Computed values

HSE06+D3 predicts that alpha-CF4 (space group C2/c) (at 1 GPa) has a longest F–neighbour distance in the first coordination sphere of 1.325 Å and a change in cell volume of -9.547 %. HSE06+D3 gives C4Br2F6Te (space group C2/c) (at 1.5 GPa) a longest F–neighbour distance in the first coordination sphere of 1.336 Å and a change in cell volume of -13.13 %. r2SCAN+D3(BJ) predicts that PdO2F5 (space group P1) (-2.4% uniaxial strain along [001]) has a longest F–neighbour distance in the first coordination sphere of 2.115 Å and a ⟨ε_⊥⟩ of 0.921 %. r2SCAN+D3(BJ) gives SbO2IF8 (space group P21/c) (at p = 2 GPa) a longest F–neighbour distance in the first coordination sphere of 1.873 Å and a change in cell volume of -8.664 %. HSE06 predicts that ZnGaF5 (space group Immm) (+3% uniaxial deformation along [100]) has a longest F–neighbour distance in the first coordination sphere of 1.912 Å and a ⟨ε_⊥⟩ of -0.631 %.